DFT results

DFT-PBE run on paraelectric SnPS3 finished: calculated bandgap energy = 1.8 eV